* an N dangling bond (backed by two Si) with Se in place of the N near the interface of Si3N4 on the polar faces of Al0.25Ga0.75N, 3.3 Å into the amorphous Si3N4 from interface 1, the metal face, (0001), of Al0.25Ga0.75N against Si3N4: HISS (remark: one site in one model; a metastable level in HSE06; includes a wider rearrangement of the stack; the same calculation in HSE06 missed its lab check) transition level above valence band of Al0.25Ga0.75N (0/-1) 4.45 eV, transition level above valence band of Al0.25Ga0.75N (-1/-2) 4.23 eV
* O vacancy close to the SiO2/Al0.25Ga0.75N interface for the two polar orientations of Al0.25Ga0.75N, depth 1.8 Å in a-SiO2 from interface 2 (N-face Al0.25Ga0.75N (000-1) against SiO2), site coordinated by 1 Ga and 1 Si: r²SCAN (remark: one site in one model; a metastable level in HSE06; the defect moves or rebonds away from this site; not converged with the cell's size; the same calculation in HSE06 missed its lab check) transition level above valence band of Al0.25Ga0.75N (+2/+1) 2.39 eV, transition level above valence band of Al0.25Ga0.75N (+1/0) 0.80 eV